At the RPBE//r²SCAN+rVV10 level, the reaction SiH2* → SiH* + H* (decomposition of an adsorbed fragment; the group's H moves to a surface Si atom that is bonded to its site) bridging neighbouring atoms of two dimers in one row (Si and Si) on otherwise clean Si(001)-2×1 under +3.0% in-plane strain (2.51 nm² cell) (remark: not checked against measurements; a bare dimer is flat rather than buckled in some state; a state with two lone dangling bonds may have a lower, spin-polarized form; on this stretched face a flat dimer may be lower; the reference surface isn't in its lowest form) shows a reaction energy of 0.14 eV.

At the PBEsol on r²SCAN+rVV10 geometries level, a free-standing (100) film of 6 cation layers cut from polar orthorhombic (Pca21) Hf0.5Zr0.5O2 (polar axis c, Hf and Zr in alternate planes, 1×2 cell, bare, doped with 1 Si for Hf per 51 Å² cell, dopants in the middle layers) (remark: not checked against measurements; includes the doped film's leaving its phase) shows a solution energy (taking up α-cristobalite and giving off monoclinic HfO2) of 0.181 eV per Si.